Computed values

Calculations on the (211) surface of Mg3Ir4Al (Im-3m) with DFT-PBEsol yield an electron work function of 4.31 eV.
Calculations on rhombohedral TlHg₃Cd₃GeAs₃Se₁₂ (No. 146) with hybrid DFT (HSE06) yield a calculated band gap of 2.49 eV.
With r2SCAN+rVV10, we obtain for hexagonal TlTaW₂Te₆ (No. 189) a density of 8.45 g/cm^3, an energy relative to the most stable decomposition products of 68 meV atom⁻¹ and a cohesive energy per atom of 4.42 eV per atom.
With G0W0 with spin-orbit coupling, we obtain for SrBe2Si2O7 (Pmn21) a calculated band gap of 8.88 eV.
With phonons alone in PBEsol, at 300 K, we obtain for trigonal CaZn₂Al₂Ge₂ (No. 164) an electron MFP at 300 K of 18.7 nm.
With DFT-PBEsol, we obtain for orthorhombic Co₂InP (No. 59) a volume of 13.6 Å^3/atom.
Calculations on orthorhombic K₂ThCl₆ (No. 63) (spin-paired calculation) with r2SCAN+rVV10 yield a formation energy from the elements of -2.50 eV per atom.
Calculations on rhombohedral YTh₃C₂As₂ (No. 166) with DFT (r2SCAN) yield a formation energy from the elements of -1.06 eV per atom.
With DFT (r2SCAN), we obtain for tetragonal Pa₂ReC₂ (No. 139) a formation energy from the elements of -0.38 eV per atom.
With r2SCAN+rVV10, we obtain for the (013) surface of Cs6AuCd (Amm2) a specific surface energy of 0.13 J m-2.
With strained cells' stresses (r2SCAN+rVV10), we obtain for monoclinic TlNbSe₃ (No. 14) (temperature: 600, bands: hse06, carriers: electrons, doping: 19) a longitudinal elastic constant supplied to AMSET of 59 GPa.
With DFT (r2SCAN), we obtain for monoclinic Y₈Pt₈O₂₇ (No. 5) (temperature: 300, grain: 50) a r2SCAN BTE lattice thermal conductivity along c at 300 K of 14.05 W/m-K and a r2SCAN lattice thermal conductivity for 50 nm grains normalized to the bulk value at 300 K of 27 %.
With DD-r2SCANH, we obtain for Na2S5 (Pnma) a DD-r2SCANH minimum direct gap minus fundamental gap of 0.00 eV.
With HSEsol, we obtain for monoclinic Sb₄BO₆(BO₃) (No. 4) a calculated band gap of 4.62 eV.
Calculations on LuOBr (R-3m) with hybrid DFT (HSE06) yield a calculated minimum direct band gap of 5.16 eV.
With DFT (r2SCAN), we obtain for the (100) surface of Ni2GaO4 (Pmma) an ionization potential (IP) of 5.79 eV.
With isotropic Eliashberg theory in PBEsol, we obtain for rock-salt ZrN (Fm-3m) a Tc (isotropic Migdal–Eliashberg) of 8.4 K. Experimentally, it has a superconducting temperature of 10.7 K (NaCl type, 3.5% vacancies).
With DFT (r2SCAN), we obtain for cubic LiAlO₂ (No. 230) a total magnetic moment per atom of 0.00 Bohr magnetons per atom.
With DFT (r2SCAN), we obtain for rhombohedral Li₂TiS₃ (No. 148) a static εr of 49.6.
Calculations on tetragonal Na₄NiPdC₁₂ (No. 123) with hybrid DFT (HSE06) yield a density of 2.41 g/cm^3 and an energy relative to the most stable decomposition products of 805 meV atom⁻¹.
Calculations on BaSb2F12 (P-1) with DFT (r2SCAN) yield an optical permittivity ε_opt of 2.22.
Calculations on monoclinic LiYMgWN₄ (No. 7) with DFT (r2SCAN) yield a max. k_t² of 37.8 %, a maximum longitudinal piezoelectric stress coefficient of 2.26 C/m², a largest transverse piezoelectric stress coefficient e31,f of a film clamped in plane of 6.38 C/m², a maximum piezoelectric voltage constant g33 of 415.2 mV m/N, a max. harvester FoM e31,f²/ε of 91.0 GPa and a maximum thickness-shear mode (TSM) coupling k² of 78.2 %.
With r2SCAN+rVV10, we obtain for Be2GeTe3 (R3m) a volume of 24.1 Å^3/atom.
Calculations on tetragonal Ga₂SiAs (No. 115) with DFT (r2SCAN) yield a signed spin polarisation of the current (majority +, minority −) of 0.00 %, a lowest Drude plasma frequency in any crystal direction of 3.50 eV, a free-carrier plasma frequency along the direction where it is highest of 4.96 eV, a product of bulk resistivity and electron mean free path of 19.4 10⁻¹⁶ Ω m², a ρλ figure of merit along the optimum axis of 16.8 10⁻¹⁶ Ω m² and a ρλ along the worst axis of 28.1 10⁻¹⁶ Ω m².